Computed values

ZnAg2TiS4 (I-4) by OFR2 -> CBM effective mass 0.84 m0
CaSn₂Te₃ (P3̄m1, no. 164) by GLLB-SC -> CBM effective mass 0.20 m0